| Compound | Space group | System | Functional | Remark | Result |
|---|---|---|---|---|---|
| α-cristobalite SiO2(101) with 4.9 single silanols per nm² | - | band of the O-H stretch of weakly hydrogen-bonded OH bonded to Si (the higher in wavenumber of 2 such; 2 modes per cell) at the reacting site before the step O-H* + HfCp(NMe2)3 → O-Hf(C5H5)(NMe2)2* + HNMe2, 1.6 nm² cell | GGA-PBEsol | such values missed their lab check in r2SCAN+rVV10 | harmonic wavenumber (intensity-weighted mean) 3589 cm-1 |
| an extra N atom in amorphous Ta4N | - | mean over cells, without zero-point energy | r2SCAN meta-GGA | not checked against measurements; a learned potential made the glass | solution energy at the most stable site (per atom, from N2 gas) -2.84 eV |
| gadolinium-doped HfO2 in the polar Pca2_1 phase, Gd on 6.25% of cation sites with compensating V_O on 1.56% of O sites | - | (001) film at 0% biaxial strain, one quasi-random Hf30Gd2O63 cell, lowest unconstrained path found for polarization reversal in 32 formula units | r2SCAN+rVV10 | not checked against measurements; the path passes a structure below both polar states | switching barrier 34.2 meV per formula unit |
| bare Ir(111) | - | band of the symmetric C-H stretch of CH3 bonded to N (5 modes per cell) at the reacting site after the step Ti(NMe2)4 → Ti(NMe2)3* + NMe2*, 1.0 nm² cell | GGA-PBEsol | not checked against measurements; the product may have lower forms | infrared intensity (per cell, field normal to the surface) 93 km/mol |
| GaAs(110) with Ga-OH and As-H surface groups, one on each top Ga and As atom | - | reaction O-H* + AlMe3 → O-AlMe2* + CH4 (first ligand exchange), 1.35 nm² cell | HSE06-D3(BJ)//r2SCAN+rVV10 | not checked against measurements | adsorption energy before reaction (negative if bound) -1.61 eV; reaction energy (from the separated reactants to the separated products) -2.66 eV; reaction energy (from the separated reactants to the adsorbed products, before desorption) -2.88 eV; desorption energy of the gaseous product 0.22 eV |
| 2H-MoSe2 | - | Au atom occupying a Mo lattice site, with the pure elements as reservoirs | r2SCAN+rVV10 with HSE06 band edges | not checked against measurements | formation energy with Fermi level in mid gap 5.61 eV; most stable charge with Fermi level in mid gap 0.00 e |
| ZnGaInO4 | P2/m | complex of a W atom occupying an In lattice site and antisite Zn on the Ga sublattice, Ga and Zn ordered in rows, charge 0, spin 1, on the In site with 6 O at a mean 2.19 Å, about Cs symmetry, nucleus: In with 6 O at 2.14 to 2.24 Å, 3.34 Å from the atom with the most spin, mean of 2 alike | DD-PBE0 on HSE06 geometries | sensitive to the k-mesh; the isotropic part lacks core polarization | isotropic ¹¹⁵In hyperfine coupling a 230 MHz; axial ¹¹⁵In hyperfine coupling b (A∥ = a + 2b) 2.55 MHz |
| diamond (C) | - | complex of substitutional N and substitutional S, charge +2, spin 1/2, about C3v symmetry, nucleus: S with 3 C at 1.68 Å and 1 N at 1.98 Å, part of the defect, 1.98 Å from the atom with the most spin | PBEsol on HSE06 geometries | the isotropic part lacks core polarization | isotropic ³³S hyperfine coupling a 208 MHz; axial ³³S hyperfine coupling b (A∥ = a + 2b) 41.1 MHz |
| an N vacancy near the interface of Si3N4 on the polar faces of GaN | - | 3.4 Å into the amorphous Si3N4 from interface 1, the Ga face, (0001), of GaN against Si3N4 | r2SCAN meta-GGA | one site in one model; shallow levels aren't counted | stable charge with the Fermi level at the VBM of GaN 1 e; stable charge with the Fermi level at the CBM of GaN 0.00 e |
| Mo | Im-3m | C-F pair, with C interstitial and F substituting off-center for Mo,, 108-site supercell | PBEsol on rescaled r2SCAN geometries | not checked against measurements; may include binding to the vacancy beside F; the interaction reaches far, so further shells and periodic images may matter; only an order of magnitude, with no vibrational entropy | log10 of the equilibrium pairing constant (the pairs' concentration over the product of the lone atoms', all per host atom, in dilute solution at 100 °C) 20.3; log10 of the equilibrium pairing constant (the pairs' concentration over the product of the lone atoms', all per host atom, in dilute solution at 400 °C) 11.0 |
| free-standing (101)-oriented anatase TiO2 film (I41/amd, 6 cation layers thick) | - | 2×1 cell, bare, doped with 2 Dy for Ti and 1 O vacancy per 39 Å² cell, dopants in the middle layers | PBEsol on r2SCAN+rVV10 geometries | not checked against measurements | solution energy (taking up bixbyite Dy2O3 and giving off rutile TiO2) 1.001 eV per Dy; magnitude of the change on doping in the vacuum-level step 0.17 eV |
| a-GaZnO (Ga:Zn = 5:1) | - | Ga atom (bonded to 4 O; 3.54 Å from the defect) at an O vacancy with one H 2.1 Å away (charge -1; as H on metal; the missing O was bonded to 3 Ga; the metals nearest to the vacant site are Ga at 1.5 Å, Ga at 1.7 Å, Ga at 2.5 Å, Ga at 3.5 Å and Zn at 3.5 Å) | LAK on r2SCAN geometries | such values missed their lab check; a learned potential made the glass; metals trap two of the electrons | quadrupole coupling C_Q of ⁷¹Ga -13.0 MHz |
| gas-phase dissociative ionization e⁻ + Se(NHMe)(NEtMe) → Se(NEtMe)⁺ + NHMe + 2 e⁻ | - | - | PBE0-D3(BJ)//ωB97X-D3(BJ) | not checked against measurements | thermochemical threshold energy at 0 K 9.56 eV |
| Zn and Sn co-doped wurtzite GaN (12.5% and 12.5% of cation sites, respectively) | - | stress-free, one quasi-random Ga36Zn6Sn6N48 cell, uniform polarization reversal through the layered hexagonal structure | r2SCAN meta-GGA | not checked against measurements | switching barrier 405.2 meV per formula unit; energy of the reversed state relative to the start, with the dopants left in place -2.3 meV per formula unit; spontaneous polarization (half the charge switched along c) 128.7 μC/cm² |
| free-standing (-111) slab of monoclinic (P21/c) ZrO2 with 6 cation layers | - | bare, doped with 1 Al for Zr and 1 F for O per 44 Å² cell, dopants in the second cation layer | r2SCAN+rVV10 | not checked against measurements | solution energy (taking up corundum and HF and giving off monoclinic ZrO2 and H2O) 0.230 eV per Al; change on doping in the vacuum-level step (face near the dopants minus far face) 0.05 eV |
| aminated (001) surface of monoclinic HfO2 with 3.8 bridging NH2 and 3.8 bridging OH groups per nm² | - | C atom (in C7H5CoO2; bonded to O and Co) of reacted CoCp(CO)2 (turned into C7H7CoNO2 (with NH2 from the slab, on Hf)), coverage 0.95 per nm² | r2SCAN ΔSCF on r2SCAN+rVV10 geometries | its lab check passed, but had no case like this; the surface is metastable, as it has a lower form; other products may be lower; less sure, as electrons probably drifted into a level that the hole pulls down | core-level C 1s binding energy (from the vacuum level of the adsorbate-free surface, calibrated to one measured line) 290.61 eV |
| cubic Y2O3 | Ia-3 | complex of an Al atom occupying an Y lattice site and the H interstitial, charge +2, spin 1/2, on the Y site with 6 O at a mean 2.28 Å, about C1 symmetry, nucleus: O with 3 Y at 2.25 to 2.35 Å, with the most spin | r2SCAN on HSE06 geometries | in a test radical the isotropic part was over 25% off the all-electron value | isotropic ¹⁷O hyperfine coupling a -86.1 MHz; axial ¹⁷O hyperfine coupling b (A∥ = a + 2b) -112 MHz |
| fourth transition state in the aqueous cleavage of the Si-O bond of SiF3-OSiH3 (a cluster model of SiO2) by H2O2 (keeping its O-O bond) | - | 3 further explicit waters, etchant at 1 mol/L, associative path; at this point: Si-O breaks | B3LYP-D4/C-PCM | - | Si-O distance (bond to the leaving group) 2.709 Å; magnitude of the imaginary frequency 68 cm-1 |
| interstitial H atom close to the interface between Al2O3 and 4H-SiC(0001) | - | 5.1 Å into the 4H-SiC from interface 2, the C face, (000-1), of 4H-SiC against Al2O3, bonded to 1 C + 1 Si at charge +1, bonded to 3 Si at charge -1 | HSE06 hybrid DFT | one site in one model; shallow levels aren't counted | stable charge with the Fermi level at the VBM of 4H-SiC 1 e; stable charge with the Fermi level at the CBM of 4H-SiC -1 e |
| wurtzite GaN | P6_3mc | complex of a S atom occupying a N lattice site and a vacant N site, charge +1, spin 1/2, about C1 symmetry | DD-PBE0 on HSE06 geometries | - | net spin on all the Ga atoms 0.63 electrons; net spin on all the N atoms 0.36 electrons; net spin on all the S atoms 0.00 electrons |
| product complex of the gas-phase reaction Hf(CH3)2Cp2 + SiCl(OSiH3)3 → Hf(CH3)2CpCl + Si(OSiH3)3(cyclo[CHCHCHCHCH]) | - | singlet; second reactant: a molecular model of a chloride; surface modeled: silica | ωB97M-V//ωB97X-D3(BJ) | not checked against measurements | enthalpy at 298 K relative to the separated reactants 26.7 kJ/mol |
| gas-phase dissociative electron attachment e⁻ + Se(OiPr)2 → Se(OiPr)⁻ + OiPr | - | - | B2GP-PLYP-D3(BJ)//ωB97X-D3(BJ) | not checked against measurements | thermochemical threshold energy at 0 K 0.73 eV |
| trigonal Te | - | substitutional I | HSE06 + a hydrogenic model with r2SCAN's band mass | an unsure finite-size correction; spin-orbit coupling matters here, and is left out; this method missed its lab check | transition level above valence band (+1/0) 0.61 eV; transition level below conduction band (+1/0) 0.00 eV |
| RuF5 + SiCl4 → RuClF4 + SiCl3F ligand-exchange transition state in the gas phase | - | quartet path | ωB97X-D3(BJ) | - | Si-F distance (forming bond) 1.81 Å; Si-F Mayer bond order (forming bond) 0.63 |